Calculations on the aqueous cleavage of the Si-O bond of Si(CH3)3-OSi(OH)3 (a cluster model of a silylated oxide or low-k film) by HF2⁻ with NH4⁺ (adduct-free direct pathway, 1 M etchant as a preformed complex, 3 added explicit waters) with r²SCAN-D4/SMD//B3LYP-D4 (remark: this method missed its lab check) yield a G_rel of the reactant complex (RC) at 25 °C, with the infinitely separated reactants set to zero of 7.6 kJ mol⁻¹, an activation free energy with respect to the isolated reactants at 25 °C (Si–O scission with Si–F formation and H transfer) of 77.7 kJ mol⁻¹ and a relative Gibbs energy of the post-reaction complex (25 °C, separated reactants as zero) of 10.8 kJ mol⁻¹. With a collision-limit estimate on PBE0-D3(BJ), we obtain for the gas-phase reaction SbEt3 → SbEt2 + Et (remark: not checked against measurements) a log10(k∞,max/s⁻¹) at 200 °C of -4.8, a log10(k∞,max/s⁻¹) at 300 °C of -0.4 and a log10(k∞,max/s⁻¹) at 400 °C of 2.6. Calculations on the reaction BuPO3H2 → O2P(OH)Bu* + H* (by O-H scission; BuPO3H2 = butylphosphonic acid) on disordered RuO₂ adlayer on Ru(0001) with surface OH coverage of 3.8 per nm² (model of native RuOx on Ru) (1.57 nm² surface unit cell, gas-phase pressure of 10 Pa) with transition-state theory on r²SCAN+rVV10 (remark: this method missed its lab check on sticking probabilities; a lower path may exist; a lower, reacted state exists; a structure isn't fully relaxed; one patch of a glass that a learned potential made; the product can fall back, so it assumes a further step that takes 1 s) yield a log10 of the net rate per site in s⁻¹ at 150 °C, for this reaction in the absence of competing ones of -2.1, a log10 of the net rate per site in s⁻¹ at 250 °C, for this reaction in the absence of competing ones of -1.8, a log10 of the net rate per site in s⁻¹ at 350 °C, for this reaction in the absence of competing ones of -1.7 and a log10 of the net rate per site in s⁻¹ at 450 °C, for this reaction in the absence of competing ones of -2.8. Calculations on CH₂C(C)CH* + O* -> CHC(C)CH* + OH* on Mo (111) with RPBE//rev-vdW-DF2 (remark: not checked against measurements) yield a reaction energy at infinite separation of the adsorbed species of 0.25 eV. With HSE06 on r²SCAN geometries, we obtain for an O atom (bonded to 2 In and 1 Ga; 2.88 Å from the defect) at an O vacancy holding one H (charge -1; as H on metal; the missing O was bonded to 3 In and 1 Ga; nearest metals Ga at 1.6 Å, In at 2.3 Å, In at 2.6 Å, In at 3.0 Å and In at 3.6 Å) in a-InGaO (In:Ga = 3:1) (remark: such values missed their lab check; a learned potential made the glass; it may ionize in a larger cell; metals trap two of the electrons, and in HSE06 such forms are almost never as stable as charge +1) a nuclear quadrupole coupling constant C_Q of ¹⁷O of 4.78 MHz. Calculations on a Pd atom occupying a Si lattice site (PdSi) in beta-silicon nitride (spin state with total moment 2 μB for defect charge -2 and 1 μB for defect charge -3) with DD-r²SCAN (remark: such values missed their lab check) yield a vertical emission energy for radiative electron capture at charge state -2 of 1.41 eV, a vertical optical ionization energy, electron to the conduction band, initial charge state -3 of 3.41 eV, a photon energy of vertical emission on hole capture at charge -3, if radiative of 3.54 eV and a vertical optical ionization energy, hole to the valence band, initial charge state -2 of 5.55 eV. Calculations on wurtzite AlN with 8.33% Ca and 8.33% Si on the cation sublattice ((0001) growth plane, -3% biaxial strain, one quasi-random Al₄₀Ca₄Si₄N₄₈ simulation cell, free of domain walls) with DFT (r2SCAN) (remark: not checked against measurements) yield a piezoelectric coefficient e33 of 0.90 C/m², a piezoelectric coefficient e31 of -0.65 C/m², a piezoelectric coefficient e15 of -0.60 C/m² and an e31,f piezoelectric coefficient of a substrate-clamped film of -0.91 C/m². Calculations on the SnFBr₂ + F⁻ channel of DEA to gaseous SnF₂Br₂ with r²SCAN-D4//ωB97X-D3(BJ) (remark: not checked against measurements) yield a 0 K thermochemical limit for the reaction of 1.20 eV.